At the the Boltzmann equation for a metal (r²SCAN, scaled by Ziman's formula, with PBEsol's spin-orbit correction) level, Cu1 Pd8 Sb2 [Immm] shows a phonon-limited resistivity at 77 K from the Ziman formula (r2SCAN, including any spin-orbit correction) of 2.07 μΩ cm.
According to the Boltzmann equation for a metal (r²SCAN, scaled by Ziman's formula, with PBEsol's spin-orbit correction), Ta4 Ti1 W3 [Pmmm] has a phonon-limited resistivity at 77 K from the Ziman formula (r2SCAN, including any spin-orbit correction) of 2.95 μΩ cm.
According to the Boltzmann equation for a metal (r²SCAN, scaled by Ziman's formula, with PBEsol's spin-orbit correction), Al1 Re4 Ti5 [P4/m] (spin-orbit: if heavy) has a phonon-limited resistivity at 77 K from the Ziman formula (r2SCAN, including any spin-orbit correction) of 4.39 μΩ cm.
At the the Boltzmann equation for a metal (r²SCAN, scaled by Ziman's formula, with PBEsol's spin-orbit correction) level, La2ZnSb4 [P-4m2] shows a phonon-limited resistivity at 77 K from the Ziman formula (r2SCAN, including any spin-orbit correction) of 9.07 μΩ cm.